First-principles data

GGA-PBEsol run on Co3Cu2Be2Al2 in I4mm, #107 finished: resistivity of a square wire of width 8 nm at room temperature = 16.8 uOhm cm, electron–phonon resistivity ρ_e-ph at room temperature times mass density = 45.4 μΩ cm g/cm³
GGA-PBEsol run on TaGa3 in I4/mmm, #139 finished: resistivity of a square wire of width 8 nm at room temperature = 59.6 uOhm cm
GGA-PBEsol run on Hf2S in P63/mmc, #194 finished: resistivity of a square wire of width 8 nm at room temperature = 58.8 uOhm cm
GGA-PBEsol run on YRhH3 in Cmcm, #63 finished: resistivity of a square wire of width 8 nm at room temperature = 8.7 uOhm cm
GGA-PBEsol run on Mg2Ni3Si Laves phase finished: resistivity of a square wire of width 8 nm at room temperature = 17.1 uOhm cm
GGA-PBEsol run on Ca2PdPt2 in Immm finished: resistivity of a square wire of width 8 nm at room temperature = 28.5 uOhm cm
GGA-PBEsol run on CsAu2Ga in R-3m, #166 finished: resistivity of a square wire of width 8 nm at room temperature = 43.9 uOhm cm
GGA-PBEsol run on LiCu2 in I4/mmm, #139 finished: resistivity of a square wire of width 8 nm at room temperature = 11.7 uOhm cm
GGA-PBEsol run on YbRhIn5 in P4/mmm, #123 finished: resistivity of a square wire of width 8 nm at room temperature = 26.1 uOhm cm
GGA-PBEsol run on RbThAu4 in P6/mmm, #191 finished: resistivity of a square wire of width 8 nm at room temperature = 20.7 uOhm cm
GGA-PBEsol run on MgIr4Al3 in Im-3m, #229 finished: resistivity of a square wire of width 8 nm at room temperature = 15.9 uOhm cm
GGA-PBEsol run on L12 ScAl3 finished: resistivity of a square wire of width 8 nm at room temperature = 26.1 uOhm cm
GGA-PBEsol run on LuCdIn2 in P4/mmm finished: resistivity of a square wire of width 8 nm at room temperature = 24.4 uOhm cm
GGA-PBEsol run on Pt2CuIn in P4/mmm, #123 finished: resistivity of a square wire of width 8 nm at room temperature = 16.5 uOhm cm
GGA-PBEsol run on HfVGaC in P-6m2 finished: resistivity of a square wire of width 8 nm at room temperature = 64.3 uOhm cm
GGA-PBEsol run on SrPd2P2 in I4/mmm, #139 finished: resistivity of a square wire of width 8 nm at room temperature = 21.6 uOhm cm